a-InZnO (In:Zn = 1:2), O atom (bonded to 1 In and 3 Zn; 2.92 Å from the defect) at interstitial H (charge +1; as a hydroxyl; nearest metals Zn at 2.3 Å, Zn at 2.4 Å, Zn at 2.5 Å, In at 2.6 Å and Zn at 2.7 Å) / LAK on r²SCAN geometries (remark: such values missed their lab check; a learned potential made the glass; includes a lasting rearrangement of the glass) / C_Q (e²qQ/h) of ¹⁷O 2.71 MHz